DFT results

Mg12Zn2In3Ga (space group P-6) / PBEsol / density of states within about 0.4 eV of the Fermi level 0.391 states/eV per atom / energy of mixing from Mg6ZnGa2 and Mg6ZnIn2 in the P-62m structure 0.507 meV/atom
Au5AgGa (space group P4/mmm), neutral Ag vacancy, 28-atom host supercell / PBEsol / density of states within about 0.4 eV of the Fermi level 0.321 states/eV per atom
FeZn3 (space group I4/mmm) / HSE06 / density of states within about 0.4 eV of the Fermi level 0.312 states/eV per atom / spin polarisation near the Fermi level -34.80 % / largest spin moment on one atom 2.705 μB
MgY2Ag5 (space group I4/mmm), La dopant on an Y site, 1 out of 8 / r2SCAN / density of states within about 0.4 eV of the Fermi level 0.518 states/eV per atom
Li2RhAl (space group F-43m) / WC / density of states within about 0.4 eV of the Fermi level 0.306 states/eV per atom
CaAg6Al6 (space group C2/m), In dopant on an Ag site (site 3 of 3), 1 out of 12 / PBEsol / density of states within about 0.4 eV of the Fermi level 0.301 states/eV per atom
PdNi2Ge2 (space group P1), In dopant on a Pd site (12-fold site), 1 out of 6 / r²SCAN+SOC / density of states within about 0.4 eV of the Fermi level 0.420 states/eV per atom
SrAg2RhF8 (space group P2/m) / r2SCAN / density of states within about 0.4 eV of the Fermi level 0.408 states/eV per atom / spin polarisation near the Fermi level -50.29 % / largest spin moment on one atom 0.280 μB